Q: What does HSE06 give for yttrium pentaphosphide (YP5) (space group P21/m) (uniaxial strain ε = +1.6% along [010])?
A: The volume per atom is 20.4 Å³/atom.

Q: What does r2SCAN give for BaCu2Mg2 (space group I4/mmm)?
A: The volume per atom is 23.6 Å³/atom.